First-principles data

compound, system, theory, remark, result
amorphous In-Ga-Zn oxide (In:Ga:Zn = 3:1:2), "O atom (neighbours Ga at 1.90 Å (which has 4 O), Zn at 2.06 Å (4 O), In at 2.10 Å (6 O), In at 2.45 Å (6 O); 3.74 Å from the defect) at interstitial H (charge -1; as H on metal; nearest metals Zn at 1.7 Å, In at 1.8 Å, In at 2.8 Å, In at 2.8 Å and Ga at 3.4 Å)", r2SCAN ΔSCF, "not checked against measurements; a learned potential made the glass; usually not the lowest form at this charge; without the cell's charged background, about 0.2 eV higher per unit of positive charge", O 1s core-level binding energy shift relative to the O average in the defect-free film -0.23 eV
amorphous Ga-Zn-O with Ga:Zn = 1:2, O atom (of those within 4 Å) whose 1s level changes most at an O vacancy (charge +2), HSE06 ΔSCF on r2SCAN geometries, "not checked against measurements; a learned potential made the glass; without the cell's charged background, about 0.2 eV higher per unit of positive charge; most sites include a lasting rearrangement of the glass", "O 1s core-level shift (CLS) averaged over 31 sites and referenced to the mean O binding energy in the defect-free film 0.35 eV; lowest of 31 site-resolved oxygen 1s binding-energy shifts, with the oxygen mean in the defect-free film taken as zero -1.02 eV; O 1s BE shift vs. the defect-free film's O mean (highest of 31 sites) 1.33 eV; ΔEB(O 1s) averaged over the 5 sites with a first coordination shell of 2 Ga and 1 Zn, measured from the mean O value in the film without defects 0.62 eV; ΔEB(O 1s) averaged over the 4 sites with a first coordination shell of 2 Ga and 2 Zn, measured from the mean O value in the film without defects 0.69 eV; ΔEB(O 1s) averaged over the 6 sites with a first coordination shell of 1 Ga and 2 Zn, measured from the mean O value in the film without defects 0.16 eV"
non-crystalline In–Ga–Zn oxide with [In]:[Ga]:[Zn] = 3:2:1, "O atom (neighbours Zn at 2.04 Å (which has 4 O), Zn at 2.05 Å (3 O), In at 2.06 Å (6 O), In at 2.13 Å (6 O); 3.56 Å from the defect) at an O vacancy holding one H (charge -1; as H on metal; the missing O was bonded to 1 In, 1 Ga and 1 Zn; nearest metals In at 1.9 Å, Ga at 2.0 Å, Zn at 2.4 Å, In at 2.5 Å and Ga at 3.0 Å)", HSE06 ΔSCF on r2SCAN geometries, "not checked against measurements; a learned potential made the glass; it may ionize in a larger cell; metals trap two of the electrons, and in HSE06 such forms are almost never as stable as charge +1; includes a lasting rearrangement of the glass; without the cell's charged background, about 0.2 eV higher per unit of positive charge", O 1s core-level binding energy shift relative to the O average in the defect-free film -0.17 eV
amorphous Ga-Zn-O with Ga:Zn = 1:1, "O atom (neighbours Ga at 1.97 Å (which has 4 O), Zn at 1.97 Å (4 O), Ga at 1.98 Å (4 O), Zn at 2.13 Å (4 O); 2.61 Å from the defect) at an O vacancy holding two H (charge 0; as two H on metals; the missing O was bonded to 2 Ga and 1 Zn; nearest metals Ga at 1.8 Å, Zn at 2.0 Å, Zn at 3.0 Å, Zn at 3.1 Å and Ga at 3.2 Å)", HSE06 ΔSCF on r2SCAN geometries, not checked against measurements; a learned potential made the glass; includes a lasting rearrangement of the glass, O 1s core-level binding energy shift relative to the O average in the defect-free film 0.47 eV
monoclinic zirconium(IV) oxide, "Sr_Zr–C_O pair, charge +2, on the O site with 3 Zr at 2.05 to 2.16 Å, atom: O with 1 C at 1.31 Å, 2 Zr at 2.16 to 2.35 Å and 1 Sr at 2.40 Å, 1.3 Å from the defect", PBEsol ΔSCF on r2SCAN geometries, such values missed their lab check, O 1s BE shift referenced to the same crystallographic site in the pristine host 3.12 eV; O 1s BE shift referenced to the mean over O sites in the pristine host 2.90 eV
SiO2 on polar GaN surfaces, O atom (bonded to 2 Si at 1.72 to 1.80 Å and 1 Ga at 1.96 Å; 0.8 Å from the defect's centre; 1.4 Å into the amorphous SiO2 from the interface at the N face (000-1) of GaN) at an O vacancy (charge +2; 1.7 Å into the amorphous SiO2 from the interface at the N face (000-1) of GaN) in a stack, PBEsol ΔSCF on HSE06 geometries, atoms' shifts narrowly missed their lab check; one small model of the interface; atoms move off their sites, defect-induced shift in the O 1s binding energy of the same atom 3.56 eV; O 1s initial-state shift referenced to the same atom without the defect 3.73 eV; final-state component of the O 1s CLS vs. the same atom in the defect-free cell -0.17 eV
amorphous In-Zn-O with In:Zn = 1:2, hydroxyl's O at interstitial H (charge +1), LAK ΔSCF on r2SCAN geometries, "a learned potential made the glass; without the cell's charged background, about 0.2 eV higher per unit of positive charge; some sites aren't minima in HSE06; some sites include a lasting rearrangement of the glass", "O 1s core-level shift (CLS) averaged over 27 sites and referenced to the mean O binding energy in the defect-free film 1.71 eV; lowest of 27 site-resolved oxygen 1s binding-energy shifts, with the oxygen mean in the defect-free film taken as zero 0.91 eV; O 1s BE shift vs. the defect-free film's O mean (highest of 27 sites) 2.52 eV; O 1s XPS binding-energy shift from the element's average in the defect-free film (mean over the 3 sites 2-fold coordinated by In) 1.17 eV; ΔEB(O 1s) averaged over the 6 sites with a first coordination shell of 2 In and 1 Zn, measured from the mean O value in the film without defects 1.73 eV; ΔEB(O 1s) averaged over the 9 sites with a first coordination shell of 1 In and 2 Zn, measured from the mean O value in the film without defects 1.88 eV"
m-phase HfO2(001) on an amorphous SiO2 layer, O atom (bonded to 1 Si at 1.62 Å and 2 Hf at 2.19 to 2.23 Å; 2.3 Å from the defect's centre; at the interface) at an O vacancy (charge +1; spin moment 1 μB; 0.7 Å into the monoclinic HfO2 from the interface) in a stack, PBEsol ΔSCF on HSE06 geometries, atoms' shifts narrowly missed their lab check; one small model of the interface; the mean of any spin-split line, defect-induced shift in the O 1s binding energy of the same atom 0.75 eV